Simulation summary

Crystal & Space group & Case & Theory & Average outward displacement of the defect's nearest neighbors [Å] & Maximum displacement of a host atom from its unrelaxed position [Å] \\
\hline
Mg$_5$CaP$_4$ & No. 164 & neutral P vacancy (next to 3 Ca and 4 Mg), 40-atom host supercell & r2SCAN meta-GGA & -0.009 & 0.151 \\